DFT results

the (1 1 0) Ir3PtAl4 surface [P4/mmm] (4.1 Å thick film) was studied in r2SCAN, where its surface formation energy equals 2.28 J m-2.

Within r²SCAN+rVV10, the (1 1 0) face of VP (vanadium monophosphide) [I4_1md] (13.3 Å thick film) is found to have a surface formation energy of 2.51 J m-2.

Within HSE06, the (10-10) SrZn2 surface [P6_3/mmc] (5.0 Å thick film) (remark: doubtful: it includes the strain energy of another functional's geometry) is found to have a surface formation energy of 0.46 J m-2.

Within HSE06, the (1 0 0) CaMg2Cu4 surface [I4/mmm] (6.6 Å thick film) (remark: doubtful: it includes the strain energy of another functional's geometry) is found to have a surface formation energy of 1.11 J m-2.